* zinc-blende Si0.5Ge0.5, germanium self-interstitial (Ge_i), an ordered alloy, net spin 1 μB at charge +1 and 0 μB at charge 0, in a metastable form at charge +1: r²SCAN (remark: one charge is never the lowest (negative U); the same atoms are lower as another defect; one charge would lose its carrier to a band; this method missed its lab check) trap level Et − Ev (+/0) -0.02 eV, trap depth Ec − Et (+/0) 0.79 eV
* monoclinic HfO2 [P21/c], Mn on Hf's site, net spin 5 μB at charge +2 and 4 μB at charge +1: DD-r²SCAN (remark: the spin is unsure; the host itself traps this carrier about as well) trap level Et − Ev (2+/+) 0.78 eV, trap depth Ec − Et (2+/+) 5.80 eV
* B3 aluminium phosphide, titanium interstitial defect (Ti_i): r²SCAN with HSE06 band edges (remark: a lower state may be missing; less sure for a partly filled d or f shell; an unsure finite-size correction; a charge may not be stable) trap level Et − Ev (3+/2+) 0.32 eV, trap depth Ec − Et (3+/2+) 1.97 eV
* wurtzite AlN [P63mc], O on N's site next to Si on Al's site, in its lowest form at each charge: r²SCAN (remark: one charge would lose its carrier to a band; not checked against measurements) trap level Et − Ev (0/-) 4.93 eV, rate of change with pressure of ET − EV for the (0/-1) level 5 meV/GPa, pressure derivative of the (0/-1) level depth below the conduction-band minimum 37 meV/GPa